Simulation summary

crystal  functional  remark  result
AlFI2(ads) on RhAl(110) with Al/Rh termination  rev-vdW-DF2  a bond is so stretched that an adsorbate may be little more than its pieces; some starts fell apart, so it may be short-lived  shortest interfacial Al–Rh bond, adsorbate Al to surface Rh 2.42 Å; d_min(Al_ads-Al_surf) 2.88 Å; shortest interfacial I–Rh bond, adsorbate I to surface Rh 2.74 Å; shortest interfacial I–Al bond, adsorbate I to surface Al 2.94 Å; r(Al–F) within the adsorbate 1.66 Å
AlCl3 adsorbed on Rh(111)  rev-vdW-DF2  some starts fell apart, so it may be short-lived  shortest interfacial Al–Rh bond, adsorbate Al to surface Rh 2.44 Å; shortest interfacial Cl–Rh bond, adsorbate Cl to surface Rh 2.45 Å; longest Al-Cl bond length in the adsorbate 2.26 Å